Task: estimate the DFT-r2SCAN result for Eu2Pd2Ag intermetallic (space group C2/c, monoclinic).
Answer: lowest optical phonon at the zone centre (negative if imaginary) 57.39 cm⁻¹

Task: estimate the PET-OMAD-S (machine-learned potential) result for Cu3Ga2Sb (space group P4/mmm) (remark: doubtful: it relaxed to a cell whose proportions differ from the given one's by over 8%).
Answer: lowest optical phonon at the zone centre (negative if imaginary) -47.20 cm⁻¹

Q: What does GAM give for Co2NiSn intermetallic (space group P4/mmm, tetragonal)?
A: The lowest optical phonon at the zone centre (negative if imaginary) is 141.8 cm⁻¹.

Q: What does PET-OMat-S (machine-learned potential) give for InGa2Sc3N6 (indium gallium scandium nitride) (space group Amm2, orthorhombic)?
A: The lowest optical phonon at the zone centre (negative if imaginary) is -163.8 cm⁻¹.

Task: estimate the PET-OMAD-S (machine-learned potential) result for Pd10CdGaAs2 (palladium cadmium gallium arsenide) (space group Pmmm, orthorhombic).
Answer: lowest optical phonon at the zone centre (negative if imaginary) 74.79 cm⁻¹

Q: What does MACE-MPA-0 (machine-learned potential) give for MgGeZn2O4 (space group I-42m)?
A: The lowest optical phonon at the zone centre (negative if imaginary) is 45.82 cm⁻¹.

Task: estimate the MACE-MPA-0 (machine-learned potential) result for Ir3RhCo6 intermetallic (space group P3m1, trigonal).
Answer: lowest optical phonon at the zone centre (negative if imaginary) 35.66 cm⁻¹

Q: What does PET-MAD-S 1.6 (machine-learned potential) give for Cs2Na2HgSb2 (cesium sodium mercury antimonide) (space group R-3m, rhombohedral)?
A: The lowest optical phonon at the zone centre (negative if imaginary) is 17.72 cm⁻¹.

Q: What does SevenNet-l3i5 (machine-learned potential) give for Hg2ZnO3 (mercury zinc oxide) (space group Cmc21, orthorhombic)?
A: The lowest optical phonon at the zone centre (negative if imaginary) is 38.31 cm⁻¹.

Task: estimate the MACE-MPA-0 (machine-learned potential) result for SrCrMoO6 (strontium chromium molybdenum oxide) (space group Cm, monoclinic).
Answer: lowest optical phonon at the zone centre (negative if imaginary) 84.84 cm⁻¹

Task: estimate the PET-OMat-S (machine-learned potential) result for LaLuBi2 intermetallic (space group P4/mmm, tetragonal).
Answer: lowest optical phonon at the zone centre (negative if imaginary) 36.20 cm⁻¹

Task: estimate the DFT-r2SCAN result for VCo7 (space group P-6m2) (remark: doubtful: the result may have an error that comes from the set-up or the analysis).
Answer: lowest optical phonon at the zone centre (negative if imaginary) 45.19 cm⁻¹

Task: estimate the DFT-HSE06 result for MnFePd2 intermetallic (space group I4/mmm, tetragonal) (remark: not the ground state).
Answer: lowest optical phonon at the zone centre (negative if imaginary) 137.2 cm⁻¹

Task: estimate the MACE-MPA-0 (machine-learned potential) result for RuFe2ZnC (ruthenium iron zinc carbide) (space group P4/mmm, tetragonal).
Answer: lowest optical phonon at the zone centre (negative if imaginary) 88.30 cm⁻¹

Task: estimate the PET-OMat-S (machine-learned potential) result for BaTa2S6 (barium tantalum sulfide) (space group C2/m, monoclinic).
Answer: lowest optical phonon at the zone centre (negative if imaginary) 31.82 cm⁻¹

Q: What does DFT-PBEsol give for Mg6Ir2Ag intermetallic (space group P-3m1, trigonal)?
A: The lowest optical phonon at the zone centre (negative if imaginary) is 54.31 cm⁻¹.